| Compound | Theory | Remark | Result |
|---|---|---|---|
| largely disordered AlPb deposited on amorphous Al2O3, with 4.5 O/nm² at the interface | DFT-r2SCAN | a learned potential made the glass | work function of the separated electrode 4.783 eV |
| crystalline Ir3Mo deposited on amorphous HfSiO4, with 7 O/nm² at the interface | DFT-r2SCAN | a learned potential made the glass | work function of the separated electrode 6.085 eV; work of separation with slabs frozen at the interface geometry 1.174 J m-2 |